{"compound": "CHCOH* → CCOH* + H*, Al/Cu-terminated η2-CuAl(001), axes b < c < a", "method": "optB88-vdW//rev-vdW-DF2", "remark": "the same calculation in rev-vdW-DF2 missed its lab check", "reaction barrier measured from the adsorbed reactant [eV]": 1.64, "transition-state energy referenced to the vapor-phase reactant [eV]": -1.10}
{"compound": "reaction Al(N(CH3)2)Br2* → Al(N(CH3)2)Br* + Br* on Al-terminated D023-ZrAl3(110)", "method": "optB88-vdW//rev-vdW-DF2", "remark": "the same calculation in rev-vdW-DF2 missed its lab check", "reaction barrier measured from the adsorbed reactant [eV]": 0.08, "transition-state energy referenced to the vapor-phase reactant [eV]": -2.69}